Simulation summary

| Crystal | Space group | System | Functional | Remark | Result |
|---|---|---|---|---|---|
| Si-intercalated hcp Ru(0001) / hcp Ru(0001) junction at 3.5 Si atoms per nm² | - | layers listed bottom to top, close-packed directions aligned | RPBE | the same calculation in r2SCAN missed its lab check; an idealized interface; the parted faces rebuild | work of separation (at the weakest cut) 4.19 J/m² |
| gaseous WF5(OtBu)⁻ | - | doublet, anion of: (tert-butoxo)pentafluorotungsten | ωB97X-D3(BJ) | - | highest Hirshfeld spin population on one F atom 0.06; Hirshfeld spin population on the tert-butoxo ligand -0.01 |
| hydroxylated α-cristobalite SiO₂(101) (single silanols, 4.9 OH/nm²) | - | C atom (in a molecule with no bond to the surface; bonded to 2 H, N and C; one of 4 alike) of intact adsorbed SiH2(NEt2)2, surface coverage 0.61 nm⁻² | HSE06 ΔSCF on r2SCAN+rVV10 geometries | its lab check passed, but had no case like this | core-level C 1s binding energy (from the vacuum level of the adsorbate-free surface, calibrated to one measured line) 291.64 eV |
| bare NiAl(110) surface | - | O atom (bonded to H, and to 2 Al and Ni of the surface) of intact adsorbed OH, surface coverage 1.08 nm⁻² | r2SCAN ΔSCF on r2SCAN+rVV10 geometries | not checked against measurements | core-level O 1s binding-energy shift (relative to O bonded to 2 H in gaseous H2O, after adding the adsorbate-free surface's work function) -2.72 eV; initial-state part of the O 1s shift (relative to O bonded to 2 H in gaseous H2O, after adding the adsorbate-free surface's work function) 2.07 eV; final-state (screening) part of the O 1s shift (relative to O bonded to 2 H in gaseous H2O, after adding the adsorbate-free surface's work function) -4.79 eV |
| Si | - | B_Si–In_Si complex, total magnetization (μB): 0 for q = 0, 1 for q = -1 | HISS | the spin is unsure; from an extrapolated curve; such barriers missed their lab check, and real ones can be far lower | classical capture barrier from the configuration-coordinate curves (hole capture at charge -1) 0.09 eV |
| gas-phase dissociative electron attachment e⁻ + Ti(SMe)4 → Ti(SMe)3 + SMe⁻ | - | - | r2SCAN-D4//ωB97X-D3(BJ) | not checked against measurements | thermochemical threshold energy at 0 K 1.45 eV |
| gas-phase reaction TiCp2Et2 → TiCp2HEt + C2H4 | - | - | PBE0-D3(BJ) | not checked against measurements | reaction enthalpy at 298 K 103.8 kJ/mol; reaction entropy at 298 K and 1 bar 173 J/(mol K) |
| B–O bond scission of BO* to B* + O* over the Ni/Si termination of NiSi(111) | - | - | rev-vdW-DF2 | the barrier may be too low, as DFT didn't follow the whole path | B-O distance in the transition state (breaking bond) 2.79 Å; magnitude of the transition state's imaginary frequency (rigid slab) 36 cm-1; net Bader charge on the adsorbate in the transition state -2.16 e; zero-point correction to the forward barrier -0.03 eV |
| non-crystalline InGaZnO₄ | - | Ga atom (neighbours O at 1.82, 1.83 and 1.84 Å; H at 1.60 Å; nearest metal Ga at 2.84 Å; 1.6 Å from the defect) at an O vacancy holding one H (charge -1; as H on metal; the missing O was bonded to 1 Ga and 2 Zn; nearest metals Zn at 1.9 Å, Ga at 2.0 Å, Zn at 2.1 Å, Ga at 2.6 Å and Zn at 2.9 Å) | HSE06 ΔSCF on r2SCAN geometries | not checked against measurements; a learned potential made the glass; metals trap two of the electrons, and in HSE06 such forms are almost never as stable as charge +1; includes a lasting rearrangement of the glass; without the cell's charged background, about 0.2 eV higher per unit of positive charge | core-level Ga 2p binding-energy shift (relative to its element's mean in the defect-free film) -0.08 eV |
| tetragonal (P42/nmc) ZrO2 with Li on 6.25% of the cation sites and compensating vacancies on 4.69% of the O sites | - | stress-free, one quasi-random Zr30Li2O61 cell | r2SCAN+rVV10 | this method missed its lab check | energy relative to the monoclinic phase -8.4 meV per formula unit |
| CoSi₂ | - | loosely packed step along the [112̄] direction on the (111) facet, cubic fluorite, unreconstructed, terrace termination: full Si-Co-Si layer, step height: one layer, vicinal plane: (153), terrace width: 5.6 Å, edge: second lowest in PBEsol energy at midpoint μ, least coordinated edge atom: Si (CN 5), edge composition: stoichiometric | RPBE on rescaled PBEsol geometries | the same calculation in r2SCAN+rVV10 missed its lab check | step formation energy per period 1539 meV; step formation energy per length 233.3 meV/Å |
| NiCl2(10-14) | - | reaction Ni* + 2 Cl* + 2 CO(g) → Ni vacancy + NiCl2(CO)2(g) at a top Ni atom (originally bonded to 5 Cl), 1.44 nm² cell | r2SCAN+rVV10 | not checked against measurements | overall reaction energy per atom removed 1.39 eV |
| gaseous IrCp(CO)(PH3) | - | name: carbonyl(cyclopentadienyl)(phosphine)iridium | ωB97M-V//ωB97X-D3(BJ) | not checked against measurements; the ion is at best metastable; a dipole-bound anion wouldn't show in this basis | adiabatic electron affinity -0.20 eV |
| gas-phase dissociative electron attachment e⁻ + PH(NHMe)2 → P(NHMe)2 + H⁻ | - | - | PBE0-D3(BJ)//ωB97X-D3(BJ) | not checked against measurements | thermochemical threshold energy at 0 K 2.57 eV |
| wet-etch step in which aqueous OH⁻ cleaves the SiC or SiCO model cluster Si(OH)₂F-CH₂SiH₃ at the Si-C bond | - | associative pathway, 3 additional explicit waters, etchant concentration 1 mol/L | ωB97M-V/C-PCM//B3LYP-D4 | this method missed its lab check | Gibbs energy barrier at 25 °C (largest rise from the reactants or any minimum reached first) 109.0 kJ/mol; log10 of the Eyring rate per bond in s⁻¹ (25 °C, 1 mol/L of etchant) -6.3 |
| single bromine solute atom on a substitutional site 2.2 Å below the (110) surface of tantalum | - | - | BEEF-vdW on rescaled rev-vdW-DF2 geometries | the same calculation in rev-vdW-DF2 missed its lab check on pure metals | substitution energy (Br taken from gaseous HBr minus ½ H2, Ta returned to solid Ta) 3.01 eV; segregation energy (from the like site 4.6 Å deep, negative if this site is favored) 0.41 eV |
| one Mo atom adsorbed on freestanding graphene with an SW defect | - | at its landing site | r2SCAN+rVV10 | - | Bader charge of Mo 1.26 e; Hirshfeld moment of Mo 1.35 μB; net spin moment 2 μB; shortest Mo-C distance 1.97 Å |
| alpha-Al2O3 | R-3c | vacancy of Al next to a vacancy of O, in its lowest form at each charge | HSEsol | the supercell may bias an open shell's anisotropy; not checked against measurements | lowest principal value of the elastic dipole (positive if it expands the crystal) (charge 0) 1.5 eV; middle principal value of the elastic dipole (positive if it expands the crystal) (charge 0) 6.0 eV; highest principal value of the elastic dipole (positive if it expands the crystal) (charge 0) 10.7 eV |
| the gas-phase dissociative electron attachment e⁻ + Ta(NtBu)(NH2)2 → Ta(NH2)2⁻ + NtBu | - | - | B2GP-PLYP-D3(BJ)//ωB97X-D3(BJ) | not checked against measurements; spin-contaminated | thermochemical threshold energy at 0 K 6.10 eV |
| NH₂/NH-terminated β-Si₃N₄(0001) with 6.0 NH₂ nm⁻² and 6.0 NH nm⁻² | - | adsorbed product of the step N-SiH2I* + NH3 → N-SiH2(NH2)* + HI (earlier: SiH2I2 binds at N-H and loses I as HI), surface coverage 0.67 nm⁻² | r2SCAN on r2SCAN+rVV10 geometries | the product may have lower forms | shift of the vacuum level by the adsorbate (relative to the adsorbate-free surface) 0.05 eV |
| MoHCp adsorbed on Mo/N-terminated β-Mo2N(001) | - | - | rev-vdW-DF2 | - | net Bader charge on the adsorbate -0.26 e; work function change on adsorption (one adsorbate per 1.08 nm²) -0.37 eV; highest harmonic wavenumber of the adsorbate 3154 cm-1 |
| amorphous HfO₂ with 6.7 OH/nm² | - | reaction O-H* + HfCl4 → O-HfCl3* + HCl at a full inhibitor layer of ethanol (bound by EtOH + OH* → C2H5O* + H2O; 5.9 per nm²), less one molecule per cell,, cell footprint 1.19 nm² | r2SCAN+rVV10 | one patch of a glass that a learned potential made | reacting H-Cl distance at the transition state 1.31 Å; reacting Hf-O distance at the transition state 1.93 Å; reacting O-H distance at the transition state 1.88 Å; reacting Hf-Cl distance at the transition state 2.97 Å |
| AlAs | - | B_Al defect, neutral charge state | PBEsol (partly with r2SCAN force constants) + T-matrix and Boltzmann transport | the same calculation in r2SCAN missed its lab check | lattice thermal conductivity at 300 K (1e17 defects/cm³) 70.5 W/(m K); lattice thermal conductivity at 300 K (1e18 defects/cm³) 69.9 W/(m K); lattice thermal conductivity at 300 K (1e19 defects/cm³) 65.0 W/(m K); lattice thermal conductivity at 300 K (1e20 defects/cm³) 44.8 W/(m K); lattice thermal conductivity at 300 K (1e21 defects/cm³) 20.3 W/(m K) |
| amorphous WO₃, OH coverage 4.1 nm⁻² (native WOx model) | - | reaction [C4H9O3P]H* + MoCl5 → [C4H9O3P]MoCl4* + HCl at a full inhibitor layer of butylphosphonic acid (bound by BuPO3H2 + OH* → PC4H10O3* + H2O; 1.4 per nm²), less one molecule per cell,, cell footprint 1.46 nm² | r2SCAN+rVV10 | not checked against measurements; one patch of a glass that a learned potential made | reaction energy (from the separated reactants to the separated products) -0.19 eV |